We ran HSE06 ΔSCF on r2SCAN+rVV10 geometries on a surface O atom (bonded to Hf, and to Ta of the adsorbate; accepting an H bond from O; 0.3 Å below the adsorbate-free surface's top heavy atom) beside the adsorbed product of the step O-H* + Ta(NMe2)5 → O-Ta(NMe2)4* + HNMe2 on hydroxylated monoclinic ($\bar{1}$11) HfO$_{2}$ with surface densities of 2.3 × 10¹⁴ cm⁻² terminal OH, 2.3 × 10¹⁴ cm⁻² bridging OH and 2.3 × 10¹⁴ cm⁻² H$_{2}$O (surface concentration Γ = 0.76 nm⁻²) (remark: its lab check passed, but had no case like this; the product may have lower forms) and found that its O 1s BE (vs. E$_{vac}$ of the adsorbate-free surface, one-point calibration to experiment) is 534.77 eV and its O 1s CLS relative to the substrate component is 0.05 eV.

When an O atom (in C2H3O2; bonded to C; accepting 2 H bonds from O) of reacted acetic acid (split into C2H3O2 (on Zn) and H (on O)) on ZnO(10$\bar{1}$0) (wurtzite), hydroxylated, with 3.0 terminal OH/nm², 3.0 bridging OH/nm² and 3.0 H$_{2}$O/nm² (surface concentration Γ = 0.75 nm⁻²) is calculated with PBEsol ΔSCF on r2SCAN+rVV10 geometries (remark: other products may be lower), the O 1s BE (vs. E$_{vac}$ of the adsorbate-free surface, one-point calibration to experiment) is 536.45 eV and the O 1s CLS relative to the substrate component is 1.40 eV.

We ran PBEsol ΔSCF on r2SCAN+rVV10 geometries on an O atom (in C3H9OSi; bonded to C and Si; accepting an H bond from O) of the adsorbed product of the step O-H* + SiHMe(OEt)2 → O-SiHMe(OEt)* + EtOH on amorphous SiO2 with 4.1 OH per nm² (coverage 0.69 per nm²) (remark: its lab check passed, but had no case like this; one small patch, and a learned potential made the glass; the surface is metastable, as it has a lower form; the product may have lower forms) and found that its O 1s BE (vs. E$_{vac}$ of the adsorbate-free surface, one-point calibration to experiment) is 538.17 eV and its O 1s CLS relative to the substrate component is 0.01 eV.

We ran PBEsol ΔSCF on r2SCAN+rVV10 geometries on a surface O atom (bonded to H and 2 Ti; donating an H bond to Br; 1.2 Å below the adsorbate-free surface's top heavy atom) beside reacted HBr (split into Br (on Ti) and H (on O)) on chlorinated rutile TiO2(110), with 2.6 terminal Cl and 2.6 bridging Cl per nm² (surface concentration Γ = 0.87 nm⁻²) (remark: its lab check passed, but had no case like this; other products may be lower) and found that its O 1s BE (vs. E$_{vac}$ of the adsorbate-free surface, one-point calibration to experiment) is 537.59 eV and its O 1s CLS relative to the substrate component is 1.06 eV.